single W adatom on the Al(111) surface alloy with 25 at.% Cu in the outermost layer by RPBE (remark: not checked against measurements; the adatom is metastable, as it's lower once it enters or rearranges the surface; it may sink or react before it hops; the added element's arrangement is assumed) -> exchange-mechanism migration barrier of the adatom at the surface 0.201 eV
A-lanthanum(III) oxide, substitutional vanadium on the lanthanum site, charge +1, spin 1/2, about Cs symmetry, nucleus: O with 1 V at 1.77 Å and 3 La at 2.61 to 2.72 Å, 1.77 Å from the atom with the most spin, mean of 2 alike by DFT-HSE06 -> oxygen-17 hyperfine interaction tensor eigenvalue closest to zero -1.09 MHz, ¹⁷O HFC principal value A_ii (second largest in magnitude) 6.77 MHz, ¹⁷O principal hyperfine coupling constant (largest in magnitude) 7.62 MHz, A_iso^core(¹⁷O) -3.64 MHz
amorphous In-Ga-Zn oxide (In:Ga:Zn = 1:1:2), O atom (bonded to 1 In and 2 Ga; 3.12 Å from the defect) at an O vacancy with one H 3.7 Å away (charge -1; as H on metal; the missing O was bonded to 2 Ga and 1 Zn; the metals nearest to the vacant site are Zn at 1.4 Å, In at 1.9 Å, Zn at 2.3 Å, Ga at 3.0 Å and Zn at 3.3 Å) by LAK on r²SCAN geometries (remark: such values missed their lab check; a learned potential made the glass; metals trap two of the electrons, and in HSE06 such forms are almost never as stable as charge +1) -> C_Q (e²qQ/h) of ¹⁷O 4.57 MHz
Zn-Te bond breaking by H3PO4(aq) in ZnTe modeled as a Zn(OH)(H2O)2-TeH cluster, 3 further explicit waters, etchant at 1 mol/L, a path on which the metal first binds the new group by ωB97M-V/C-PCM//B3LYP-D4 (remark: this method missed its lab check; the change with temperature is unreliable; the metal has fewer neighbors than in many solids, so may react far more easily than its film; the metal may hold too few waters; ωB97M-V's barriers on metals are below measured ones) -> lg(k/s⁻¹) per bond from Eyring theory at 80 °C and c(etchant) = 1 mol/L 5.2, lg(k/s⁻¹) per bond from Eyring theory at 160 °C and c(etchant) = 1 mol/L 6.6
fourth intermediate in the aqueous cleavage of the Si-N bond of Si(NH2)F2-NHSiH3 (a cluster model of silicon nitride) by F⁻ with NH4⁺, 3 further explicit waters, etchant at 1 mol/L, its parts already together, associative path; at this point: adduct by ωB97M-V/SMD//B3LYP-D4 -> Wiberg bond index (WBI) for the Si-N bond to the departing group 0.45, intrinsic atomic orbital partial charge on the central silicon atom 1.91 e, IAO-derived partial atomic charge on the N being displaced -0.93 e, Wiberg bond order of the new Si–O bond 0.61
β-gallia, fluorine–zinc complex (FO–ZnGa), in its lowest form at each charge by DD-r²SCAN (remark: not checked against measurements) -> E(0/+) - E_VBM 1.24 eV, pressure coefficient of the (+1/0) transition level relative to the valence band maximum -11 meV/GPa, d[E_C − ε(+1/0)]/dP 56 meV/GPa
low quartz (silicon dioxide), carbon–sulfur complex (CO–SO), charge +1, spin 1/2, about C1 symmetry, nucleus: Si with 3 O at 1.58 to 1.60 Å and 1 S at 2.27 Å, 3.61 Å from the atom with the most spin by DD-PBE0 on HSE06 geometries (remark: the isotropic part lacks core polarization) -> isotropic hyperfine interaction with the ²⁹Si nucleus -68.1 MHz, anisotropic ²⁹Si hyperfine constant b (A∥ = a + 2b) -5.63 MHz
rutile stannic oxide (No. 136), substitutional technetium on the tin site (TcSn), net spin 2 μB at charge +1 and 3 μB at charge 0 by HISS (remark: this method missed its lab check) -> E(0/+) - E_VBM 1.70 eV, E_CBM - E(0/+) 2.35 eV
amorphous In-Ga-Zn-O (In:Ga:Zn = 1:2:1), Ga atom (with a share of the trapped electrons; neighbours O at 1.84, 1.91 and 2.02 Å; nearest metal Ga at 2.43 Å; 2.09 Å from the defect) at an O vacancy holding one H (charge -1; as H on metal; the missing O was bonded to 2 Ga and 1 Zn; nearest metals Ga at 1.4 Å, Ga at 2.1 Å, Zn at 2.6 Å, Ga at 2.9 Å and Ga at 3.1 Å) by LAK ΔSCF on r²SCAN geometries (remark: not checked against measurements; a learned potential made the glass; it may ionize in a larger cell; metals trap two of the electrons, and in HSE06 such forms are almost never as stable as charge +1; without the cell's charged background, about 0.2 eV higher per unit of positive charge) -> Ga 2p XPS binding energy shift vs. the mean over Ga atoms in the defect-free film -0.73 eV
the aqueous conversion of [La(SO4)(OH)(H2O)6] (distorted dodecahedral, singlet, ligand bound by 1 sulfuryl O) to [La(SO4)(OH)(H2O)4] (octahedral, singlet, ligand bound by 1 sulfuryl O), balanced by liquid water; ligand, in any protonation state: sulfate by PBE0-D3(BJ)/SMD//B3LYP-D4 with no outer waters (remark: not checked against measurements) -> standard ΔG at 25 °C -5.1 kJ mol⁻¹
Be/Si co-substituted wurtzite GaN with cation-site fractions of 16.7% Be and 16.7% Si, stress-free, one quasi-random Ga32Be8Si8N48 cell, lowest unconstrained path found for polarization reversal in 48 formula units by r²SCAN+rVV10 -> saddle-point volume per cation site 21.10 Å^3, axial ratio c/a at the transition state 1.645, computed VBM–CBM gap (at the transition state) 2.65 eV
tin-doped α-Ga2O3 (R-3c), 3.12% Ga-site substitution, 1.3×10²¹ cm⁻³, periodic array of neutral dopants, at the undoped r2SCAN lattice, no spin-orbit coupling by HSE06 on r²SCAN geometries (remark: this method missed its lab check) -> rigid-band optical mass m*_opt along c of the undoped crystal at matched electron density 0.439 m_e, optical effective mass perpendicular to the c axis (undoped host, rigid bands, same electron concentration) 0.414 m_e